DFT results

With ωB97X-D3(BJ), we obtain for gaseous Ni(dmap)⁺ (triplet, cation of: (1-dimethylamino-2-propoxo)nickel) a Hirshfeld charge on Ni of 0.62 e, a Hirshfeld charge on the 1-dimethylamino-2-propoxo ligand of 0.38 e, a Hirshfeld spin density on Ni of 1.49 and a Hirshfeld spin population on the 1-dimethylamino-2-propoxo ligand of 0.51.
With ωB97X-D3(BJ), we obtain for gaseous Ni(C2H4)⁺ (doublet, cation of: (ethylene)nickel) a Hirshfeld charge on Ni of 0.65 e, a Hirshfeld charge of the ethene ligand of 0.35 e, a Hirshfeld spin density on Ni of 0.99 and a Hirshfeld spin population on the ethylene ligand of 0.01.
With ωB97X-D3(BJ), we obtain for gaseous NiCl2(OMe2)⁻ (doublet, in loosely held pieces, anion of: dichloro(dimethyl ether)nickel) a Hirshfeld charge on Ni of -0.05 e, a q_Hirshfeld per Cl atom of -0.43 e, a Hirshfeld spin density on Ni of 0.95 and a Hirshfeld ρs per Cl atom of 0.03.
Calculations on gaseous Ni(CO)3(thf) (name: tricarbonyl(tetrahydrofuran)nickel) with ωB97X-D3(BJ) yield a Hirshfeld charge on Ni of -0.07 e, a net Hirshfeld charge of each carbonyl (CO) ligand of -0.03 e and a Hirshfeld charge on the tetrahydrofuran ligand of 0.18 e.
Calculations on gaseous NiOCl (name: chlorooxonickel) with ωB97X-D3(BJ) yield a Hirshfeld charge on Ni of 0.49 e, a Hirshfeld charge on O of -0.21 e, a Hirshfeld charge on Cl of -0.27 e, a Hirshfeld spin density on Ni of 1.75, a Hirshfeld spin density on O of 1.15 and a Hirshfeld spin density on Cl of 0.11.
Calculations on gaseous Ni(CO)4⁻ (doublet, anion of: tetracarbonylnickel) with ωB97X-D3(BJ) (remark: the ion is at best metastable) yield a Hirshfeld charge on Ni of -0.15 e, an algebraically smallest Hirshfeld charge of an individual carbon monoxide ligand of -0.33 e, a highest q_Hirshfeld among the carbonyl ligands of -0.17 e, a Hirshfeld spin density on Ni of 0.04, a min. Hirshfeld spin pop., single carbonyl ligand of 0.14 and a highest Hirshfeld spin population on one carbonyl ligand of 0.52.
With ωB97X-D3(BJ), we obtain for gaseous Ni(O2CH)⁺ (triplet, cation of: (formato)nickel) a Hirshfeld charge on Ni of 0.97 e, a Hirshfeld charge on the formato ligand of 0.03 e, a Hirshfeld spin density on Ni of 1.68 and a Hirshfeld spin population on the formato ligand of 0.32.
Calculations on gaseous Ni(vtms)(CO)2 (name: dicarbonyl(vinyltrimethylsilane)nickel) with ωB97X-D3(BJ) yield a Hirshfeld charge on Ni of 0.01 e, a Hirshfeld charge on the vinyltrimethylsilane ligand of -0.04 e and a net Hirshfeld charge of each carbonyl (CO) ligand of 0.01 e.
Calculations on gaseous NiH (name: nickel monohydride) with ωB97X-D3(BJ) yield a Hirshfeld charge on Ni of 0.12 e, a Hirshfeld charge on H of -0.12 e, a Hirshfeld spin density on Ni of 1.01 and a Hirshfeld spin density on H of -0.01.
With ωB97X-D3(BJ), we obtain for gaseous Ni(MeCp)⁻ (triplet, anion of: (methylcyclopentadienyl)nickel) (remark: a ground state's spin is unsure) a Hirshfeld charge on Ni of -0.38 e, a Hirshfeld charge on the MeCp ligand of -0.62 e, a Hirshfeld spin density on Ni of 1.81 and a MeCp spin population (Hirshfeld) of 0.19.
With ωB97X-D3(BJ), we obtain for gaseous Ni(dmamp)⁻ (triplet, anion of: (1-dimethylamino-2-methyl-2-propoxo)nickel) (remark: a ground state's spin is unsure) a Hirshfeld charge on Ni of -0.43 e, a Hirshfeld charge on the 1-dimethylamino-2-methyl-2-propoxo ligand of -0.57 e, a Hirshfeld spin density on Ni of 1.78 and a Hirshfeld spin population on the 1-dimethylamino-2-methyl-2-propoxo ligand of 0.22.
With ωB97X-D3(BJ), we obtain for gaseous NiF(acac)⁺ (doublet, cation of: (acetylacetonato)fluoronickel) (remark: a ground state's spin is unsure) a Hirshfeld charge on Ni of 0.59 e, a Hirshfeld charge on F of -0.28 e, a total Hirshfeld charge of the acac fragment of 0.69 e, a Hirshfeld spin density on Ni of 1.69, a Hirshfeld spin density on F of 0.18 and a Hirshfeld spin population on the acetylacetonato ligand of -0.87.